hybrid DFT (HSE06) predicts that Cs2Ga2Te3S (No. 15) has a theoretical least direct gap of 1.81 eV, a theoretical band gap with spin-orbit coupling of 1.79 eV, a density of 4.53 g/cm³ and an energy above competing phases of 40 meV/atom. the Bethe-Salpeter equation (on r2SCAN's bands, from HSE06's gap) gives Li2Mg22N7F25 (No. 123) (gap: HSE06) a photon energy of the first bright exciton (counted from HSE06's gap) of 4.23 eV. DFT (r2SCAN) predicts that a (100)-oriented Sc2TiO5 surface (No. 36) has a surface energy of 0.99 J/m². DFT (r2SCAN) predicts that WOsIr2 (Cmcm) has a formation energy of -0.32 eV per atom. DFT (r2SCAN) gives Pd2SbAs2P (No. 4) a formation energy of -0.30 eV per atom. hybrid DFT (HSE06) predicts that La7NdBi7IO32 (No. 1) (remark: 4f levels left out) has a theoretical band gap of 1.24 eV. r2SCAN+rVV10 gives CuMgBeInTe4 (No. 82) an energy above competing phases of 32 meV/atom and a cohesive energy of 3.32 eV/atom. Experimentally, B2O3 (P3121) has a density of 2.56 g/cm³ (B2O3-I (hexagonal)). HSEsol gives alpha-B2O3 (P3121) a theoretical least direct gap of 8.71 eV, a density of 2.58 g/cm³ and an energy above competing phases of 40 meV/atom. r2SCAN+rVV10 predicts that NaTa4Ni20Cu4Te4 (I4/mmm) has a magnetic moment of 0.00 μB per atom. r2SCAN+rVV10 gives Ca4Ag4Bi4Ge4(OH)3Se14Cl (No. 11) a magnetic moment of 0.00 μB per atom. DFT (r2SCAN) predicts that the (111) surface of Cu3P (I-43d) has a surface energy of 1.13 J/m². DFT (r2SCAN) gives Dy4Mg7Ge6 (No. 12) a density of 5.68 g/cm³, an energy above competing phases of 35 meV/atom and a states at Fermi level of 0.40 per eV per atom. DFT (r2SCAN) gives Ni2In2Ga (P-3m1) a density of 8.56 g/cm³, an energy above competing phases of 8 meV/atom, a cohesive energy of 3.67 eV/atom and a states at Fermi level of 0.28 per eV per atom. hybrid DFT (HSE06) predicts that Y3V4O12 (No. 4) has a theoretical least direct gap of 1.02 eV. DFT (r2SCAN) gives Li2Cu2Mg2PH4Cl9 (No. 1) a formation energy of -1.24 eV per atom. r2SCAN+rVV10 gives a (230)-oriented Li2MgSnSe4 surface (No. 31) a surface energy of 0.41 J/m².